According to PBEsol, tetragonal Ni₅SnSe₂ (space group #139) has an enthalpy of formation of -0.30 eV/atom. At the r2SCAN level, hexagonal Ba₃AsP₂ (space group #189) shows a λ (r2SCAN, electron doping of 0.1 e/atom) of 0.76, an Allen-Dynes logarithmic average frequency ωln for n-type doping of 0.1 carriers per atom, calculated with r2SCAN of 11.8 meV, a superconducting Tc from an anisotropic r2SCAN calculation with 0.1 extra electrons/atom of 11.9 K and a r2SCAN-calculated critical temperature for superconductivity at an electron doping level of 0.1 per atom of 5.5 K.